{"compound": "ZrWN2", "space_group": "P4/mmm", "system": "at 1.5 GPa", "method": "PET-OMat-S (machine-learned potential)", "volume [Å³/atom]": 11.1}
{"compound": "LuTlTe2", "space_group": "#140", "method": "DFT-PBEsol", "lowest optical phonon at the zone centre (negative if imaginary) [cm⁻¹]": 27.97}
{"compound": "Nb3Ru2Al7", "space_group": "#69", "system": "(100) plane strained biaxially by -1.5%, remaining dimensions unchanged", "method": "LDA+SOC", "density of states within about 0.4 eV of the Fermi level [states/eV per atom]": 0.689}
{"compound": "TlAlSb2", "space_group": "#115", "method": "vdW-DF-cx", "shear modulus (Hill average) [GPa]": 19.73, "Young's modulus (Hill average) [GPa]": 51.17, "elastic constant C11 [GPa]": 72.57, "elastic constant C12 [GPa]": 21.91, "elastic constant C13 [GPa]": 32.70, "elastic constant C33 [GPa]": 58.33}